Calculated properties

- GaBe2CuSe4 (I-42m): the Bethe-Salpeter equation for an X-ray absorption spectrum (on r²SCAN's bands) BSE-calculated cross-section σ at the first peak of the beryllium K-edge NEXAFS spectrum 11.4 Mb
- MgBe2As2 (P-3m1): the Bethe-Salpeter equation for an X-ray absorption spectrum (on r²SCAN's bands) BSE-calculated cross-section σ at the first peak of the beryllium K-edge NEXAFS spectrum 7.40 Mb